Simulation summary

- gaseous Mo(NMe2)2⁻, quartet, anion of: bis(dimethylamido)molybdenum: ωB97M-V//ωB97X-D3(BJ) sextet–quartet electronic energy gap, E(sextet) − E(quartet) 0.48 eV
- F at the coincidence interface of Cu(111) with O-terminated α-quartz SiO2(0001), substituting on the most open Cu site, one solute atom per 0.66 nm², matched at 4:1 surface cells, rotated by 0°, SiO2 strained by 2.8% and 2.8%: r2SCAN (remark: not checked against measurements; an idealized interface, with no sites tried inside the SiO2; the solute relaxes over 1 Å off that site) solute segregation energy, referenced to a substitutional site in bulk Cu (negative values favour segregation) -1.77 eV
- reaction Rh(acac)(cod)* → Rh(CH3C(O)CHC(CH2)O)(cod)* + H* on Rh(111) precovered with 3.8 NH per nm², 1.57 nm² cell, acac: acetylacetonate, cod: 1,5-cyclooctadiene: rev-vdW-DF2 (remark: the barrier may be too high, as the path starts above the reactants' lowest state) length of the breaking C-H bond in the transition state 1.38 Å, TS imaginary mode frequency with a frozen slab (absolute value) 674 1/cm, net Bader charge on the adsorbate in the activated complex -0.41 e, zero-point vibrational energy correction to the forward reaction barrier -0.16 eV
- amorphous InGaZnO4 with 6.9 OH per nm², reaction O-WF5* + H2O → O-WF4(OH)* + HF (co-reactant's ligand exchange; following O-H* + WF6 → O-WF5* + HF; the grafted W is bonded to one O and one OH of the surface), 1.16 nm² cell: r2SCAN+rVV10 (remark: one patch of a glass that a learned potential made) r(W-O), bond formed, in the product geometry 2.10 Å
- o-HfO2 in Pca2_1, Mo_i center: HSE06 (remark: a lower state may be missing; a further charge may be stable; this method missed its lab check) maximum stable charge state 6 e, lower end of the stable charge-state range 0.00 e
- polar orthorhombic (Pca21) Hf0.5Zr0.5O2 with Ge on 3.12% of the cation sites and uncompensated vacancies on 3.12% of the O sites, stress-free, one quasi-random Zr16Hf15GeO62 cell, single domain, axis 1 the long one and 3 along the polarization as counted from fluorite: HSE06 (remark: not checked against measurements) C44 88 GPa, C55 80 GPa, C66 113 GPa
- GaPtLu in Pnma, r²SCAN geometry, b < a < c setting: r2SCAN + spin-orbit coupling + Boltzmann transport with a constant mean free path (remark: the same calculation in r2SCAN missed its lab check; so anisotropic that a polycrystal's value can lie far from the mean) apparent carrier density 1/(e·abs(⟨RH⟩)) at 295 K 13.1 ×10²² cm⁻³, carrier Hall mobility normalised to a mean free path of 1 nm at 295 K 0.302 cm²/(V s)
- clean Ru(0001), O atom (in CO; bonded to C) of reacted CoCp(CO)2 (split into C6H5CoO (on Ru) and CO (on Ru)), 0.99 nm⁻² coverage: RPBE ΔSCF on r2SCAN+rVV10 geometries (remark: not checked against measurements; other products may be lower) core-level O 1s binding-energy shift (relative to O bonded to C in gaseous CoCp(CO)2, after adding the adsorbate-free surface's work function) -2.22 eV
- HfO2 in the monoclinic P21/c structure with 1.56% O-site vacancies, uncompensated, lattice-matched to the (001) plane of the polar phase at -2% biaxial strain, in its own lowest-energy orientation, Hf32O63 supercell: r2SCAN (remark: not checked against measurements) energy difference from the polar Pca2_1 film, E − E_film(Pca2_1) -46.8 meV per formula unit
- clean TiN(100), tetrakis(dimethylamido)hafnium adsorbed on a full inhibitor layer of trimethoxy(propyl)silane (bound by Si(nPr)(OMe)3 → SiC5H13O2* + CH3O*; 1.7 per nm²), 1.78 nm² surface unit cell, gas-phase pressure of 10 Pa: transition-state theory on rev-vdW-DF2//r2SCAN+rVV10 (remark: not checked against measurements; its electronic state is in doubt; with estimated vibrations) log10(equilibrium coverage) of the molecularly adsorbed species at 250 °C, as a fraction of sites and with reactions neglected -10.8
- Σ3 [1-10] (110)/(114) asymmetrical tilt grain boundary in bcc tungsten: LAK + Landauer transport (remark: the same calculation in r2SCAN missed its lab check) specific resistance (resistance × area) 1.92 fΩ m², electron reflection coefficient R (mean), (110) side incidence 56.4 %, electron reflection coefficient R (mean), (114) side incidence 60.3 %, Landauer conductance per unit cross-sectional area 0.3040 ×10¹⁵ S/m²
- gas-phase reaction SiCl3(CH2CH2CH3) + SiF(OSiH3)3 → SiFCl2(CH2CH2CH3) + SiCl(OSiH3)3, second reactant: a molecular model of a fluoride; surface modeled: silica: transition-state theory with Eckart tunneling on PBE0-D3(BJ)//ωB97X-D3(BJ) (remark: not checked against measurements) decadic logarithm of the reaction rate constant in cm³ per molecule per second at 100 °C in the high-pressure limit -40.3, decadic logarithm of the reaction rate constant in cm³ per molecule per second at 200 °C in the high-pressure limit -35.3, decadic logarithm of the reaction rate constant in cm³ per molecule per second at 300 °C in the high-pressure limit -32.0, decadic logarithm of the reaction rate constant in cm³ per molecule per second at 400 °C in the high-pressure limit -29.7
- indium gallium oxide (amorphous, 1 In per 5 Ga), Ga atom (neighbours O at 1.87, 1.87, 1.88 and 1.96 Å; nearest metal Ga at 2.92 Å; 3.53 Å from the defect) at an O vacancy holding one H (charge 0; as H on metal; the missing O was bonded to 3 Ga; nearest metals Ga at 1.7 Å, Ga at 1.8 Å, Ga at 2.2 Å, Ga at 3.4 Å and Ga at 3.5 Å): LAK on r2SCAN geometries (remark: a learned potential made the glass; it may ionize in a larger cell; this form is never the stable one in HSE06) s-like net spin within the atom's PAW radius 0.034 electrons, p spin population ρp inside the atom's PAW sphere 0.032 electrons, d-orbital spin population in the atom's PAW sphere 0.010 electrons
- electron-attachment-induced fragmentation of vapor-phase TiClBr2 into TiBr2⁻ and neutral Cl: r2SCAN-D4//ωB97X-D3(BJ) (remark: not checked against measurements; a ground state's spin is unsure) thermochemical onset at 0 K 3.12 eV
- a 5-atom Cu cluster on Ge(100)-(2×1), with one H on each dimer atom, unreacted with the surface: rev-vdW-DF2 (remark: the same calculation in r2SCAN+rVV10 missed its lab check; rests on an intact structure that is metastable against reacting with the surface) energy of the heaped or upright form less the flat-lying form -0.07 eV
- V_O–2H complex near the interface of a-SiO2 on a-InGaZnO4, 0.7 Å into the a-InGaZnO4 from interface 2: HISS (remark: one site in one model; one charge is only metastable; the same calculation in HSE06 missed its lab check) ε(+2/0) − E_VBM, a-InGaZnO4 3.75 eV
- (0001) surface of β-Si3N4 covered with NH2 (6.0 nm⁻²) and NH (6.0 nm⁻²), reaction N-SiH2I* + N → N-SiHI* + NH (hydrogen abstraction by a radical; following N-H* + SiH2I2 → N-SiH2I* + HI; the grafted Si is bonded to one NH of the surface), computational cell spanning 1.50 nm^2: r2SCAN+rVV10 (remark: no other adsorption site was searched) ZPE correction to the pre-reaction adsorption energy 0.01 eV
- gas-phase dissociative ionization e⁻ + MoCpH2 → MoH2⁺ (rearranged) + Cp + 2 e⁻: CCSD(T)//ωB97X-D3(BJ) (remark: not checked against measurements) thermochemical onset at 0 K 10.61 eV
- MoHI3(ads) → MoI3(ads) + H(ads) on the Mo(110) surface: harmonic transition-state theory on optB88-vdW//rev-vdW-DF2 (remark: the same calculation in rev-vdW-DF2 missed its lab check on barriers; a bond is so stretched that an adsorbate may be little more than its pieces) log10 of the backward rate constant in site⁻¹ s⁻¹ at 300 °C and unit coverages 9.5
- reaction CuCl* + Al* → AlCl* + Cu* on Al-terminated θ-CuAl2(001) precovered with 15.7 Al per nm², periodic surface cell of 1.46 square nanometres: optB88-vdW//rev-vdW-DF2 (remark: this method puts whole depositions too far uphill; the surface itself rearranges; an adsorbed state may be short-lived; it may split as it lands) ΔEr (each adsorbed species calculated separately) -0.55 eV
- aqueous cleavage of the Si-N bond of Si(NHSiH3)3-NH2 (a cluster model of silicon nitride) by HO2⁻ (keeping its O-O bond), with 3 extra explicit water molecules and 1 M etchant, via an associative route: r2SCAN-D4/SMD//B3LYP-D4 (remark: this method missed its lab check; ωB97M-V's Si-N barriers are far below those from measured etch rates) overall free-energy barrier ΔG‡ (25 °C, largest climb from the reactants or any earlier minimum) 45.3 kJ/mol, common logarithm of the transition-state theory (TST) rate per bond per second in 1 molar etchant at 25 °C 4.9
- low quartz (SiO2), C_O-Sn_Si pair, charge -1, spin 1/2, about C1 symmetry, nucleus: O with 1 Si at 1.58 Å and 1 Sn at 1.96 Å, 3.31 Å from the atom with the most spin: HSE06 p contribution to the site's PAW-sphere spin magnetisation 0.009 electrons
- clean Cu(111), O atom (in OH; bonded to H, and to 3 Cu of the surface) of reacted HO2 (split into OH (on Cu) and O (on Cu)), 1.14 nm⁻² coverage: RPBE ΔSCF on r2SCAN+rVV10 geometries (remark: other products may be lower) O 1s core-level binding energy relative to EF (calibrated against one experimental peak) 531.17 eV
- gas-phase reaction SeH(OtBu) → Se + tBuOH: PBE0-D3(BJ) (remark: not checked against measurements; the products need a change of spin) one-step activation enthalpy at 298 K 161.0 kJ/mol, single-step entropy of activation, ΔS‡, at 298 K and 1 bar -2 J/(mol K)